First-principles data

compound; space group; case; theory; remark; result
TiWN₂; P-6m2; biaxially strained by +1% in the (0001) plane; SevenNet-l3i5 (machine-learned potential); doubtful: it relaxed to a cell whose proportions differ from the given one's by over 8%; V/N 10.0 Å3/atom
AsMn2SbO6; R3m; +1.5% biaxial strain in the (0001) plane; GGA-PBE; -; V/N 13.4 Å3/atom
Sn₃GeSi₂N₈; C2; +0.8% [010] uniaxial strain; HSE06@PBE; -; calculated smallest valence-to-conduction band gap at the same k-point 2.247 eV
MnTiAsP; P3m1; -; GGA-PBE; -; "D_calc 5.567 g/cm^3; average nearest-neighbor distance 2.447 angstrom; lattice parameter a 3.489 angstrom; c-axis length 5.905 angstrom; average of the 6 shortest interatomic distances from the P site 2.456 angstrom"